Simulation summary

SCAN run on gallium aluminum phosphide Ga₄AlP₅ [Imm2], (010) surface plane, 9.7 Å film (remark: doubtful: it includes the strain energy of another functional's geometry) finished: surface energy per unit area = 0.92 J m⁻²